Simulation summary

1. rhombohedral AgCu [R-3m]: PBEsol formation energy per atom 0.1 eV per atom